DFT results

| Crystal | Symmetry | Case | Method | Remark | Result | experimental value |
|---|---|---|---|---|---|---|
| sulfur | P3221 | - | r2SCAN+D4 | - | D_calc 2.19 g/cm^3; energy relative to competing phases 25 meV atom⁻¹ | S (octahedral (orthorhombic), Fddd): density = 2.07 g/cm³ (273 K) |
| VMo2O5 | Cc | - | r2SCAN+U | - | calculated minimum direct band gap 0.81 eV | - |
| Li4SrLa3V6O18 | P4/mmm | - | r2SCAN | - | E_form -2.92 eV per atom | - |
| MgTeO4 | P21/c | - | HSE06 | - | calculated band gap Eg 3.35 eV | - |
| Y2Ti2Si3 | C2/c | - | r2SCAN | - | E_form -0.75 eV per atom | - |
| LaCmAu2 | P63/mmc | - | r2SCAN | - | mean atomic volume 28.9 Å^3/atom | - |
| VCrGaN | P63mc | - | r2SCAN | - | E_form -0.66 eV per atom | - |
| Ga2ReN3 | Cm | - | r2SCAN | - | mean atomic volume 11.4 Å^3/atom | - |
| Fe2O(AsO4) | P21/c | - | r2SCAN+U | - | D_calc 4.16 g/cm^3; energy relative to competing phases 33 meV atom⁻¹ | - |
| BiCr2O5 | P21/c | (11-1) facet | r2SCAN | - | surface energy γ 1.06 J/m^2 | - |
| CuPtO2 | I4122 | - | r2SCAN+U | - | D_calc 10.19 g/cm^3; energy relative to competing phases -39 meV atom⁻¹ | - |
| PtMoS4 | P63/mmc | - | r2SCAN+rVV10 | - | E_form -0.63 eV per atom | - |
| sodium hexafluoronickelate(III) | P21/c | - | r2SCAN | the magnetic order is undecided | net magnetization 0.10 μB/atom | - |
| TaGaC | P3m1 | - | r2SCAN | - | D_calc 10.90 g/cm^3; energy relative to competing phases 55 meV atom⁻¹; cohesive energy 6.54 eV per atom; electronic density of states at the Fermi level N(EF) 0.31 per eV per atom | - |
| BeBP3 | I41md | - | r2SCAN | - | net magnetization 0.00 μB/atom | - |
| K5Ba3Nb4Mo4O24 | C2 | double counting: following, bands: pbesol, kelvin: 600 | PBEsol+DMFT at 600 K | - | magnetic-ion contribution to the states at the poorer edge of the DMFT gap (0 if there is no gap or a wide band sets it) 0.00 % | - |
| Sr2LuMn2FeO9 | P-3c1 | - | r2SCAN+U | - | highest magnetic moment on any atom 3.88 μB; magnetic polarization J 0.77 T; energy of the lowest non-ferromagnetic order relative to the ferromagnetic state 1 meV per magnetic atom | - |
| strontium zirconate | Imma | - | r2SCAN | - | shear modulus G 84 GPa; Young's modulus (Y) 215 GPa | SrZrO3 (perovskite, Pnma): Young's modulus = 170 GPa |
| scandium(III) sulfide | C2/m | (10-1) facet | r2SCAN+rVV10 | - | surface energy γ 0.70 J/m^2 | - |
| Cu2Te | P21/c | - | r2SCAN+rVV10 | - | net magnetization 0.00 μB/atom | - |
| NdScTe3 | Cmcm | spin-restricted | r2SCAN+rVV10 | - | E_form -1.60 eV per atom | - |
| Sn3S5 | Pnma | - | r2SCAN+rVV10 | - | net magnetization 0.00 μB/atom | - |
| SrMo2O6 | Fm-3m | - | r2SCAN | - | net magnetization 0.00 μB/atom | - |
| Sn2RuSe6 | Pm | - | r2SCAN+rVV10 | - | E_form -0.44 eV per atom | - |
| NiAs2S4 | Pnma | - | r2SCAN+rVV10 | - | D_calc 4.16 g/cm^3; energy relative to competing phases 37 meV atom⁻¹; cohesive energy 3.59 eV per atom | - |
| TiMnRuGa | F-43m | (311) facet | r2SCAN+rVV10 | - | surface energy γ 2.29 J/m^2 | - |
| Mn2Zr5O12 | P-1 | - | r2SCAN+U | - | E_form -3.41 eV per atom | - |
| Sc4ZrN2 | R-3m | - | r2SCAN | the magnetic order is undecided | net magnetization 0.21 μB/atom | - |
| W2As3 | C2/m | no spin | r2SCAN+rVV10 | - | D_calc 10.63 g/cm^3; cohesive energy 5.13 eV per atom; electronic density of states at the Fermi level N(EF) 0.183 per eV per atom | - |
| VMn2 | I4/mmm | - | r2SCAN | - | mean atomic volume 14.0 Å^3/atom | - |
| beryllium aluminate | Pnma | - | r2SCAN | - | E_form -3.23 eV per atom | formation enthalpy = -2280 kJ/mol, or -3.376 eV/atom (298 K) |
| BaCa3TiAs4 | P-43n | (100) surface | r2SCAN | - | surface energy γ 0.65 J/m^2 | - |